At the HISS level, an unsaturated bond on a Si atom bonded to three C atoms, close to the interface of SiO₂ on 4H-SiC(11-20) (0.8 Å into the 4H-SiC from interface 2) (remark: one site in one model; shallow levels aren't counted) shows a favored charge state with the Fermi energy at the 4H-SiC VBM of 1 e and a q(E_F = E_C), 4H-SiC of -1 e.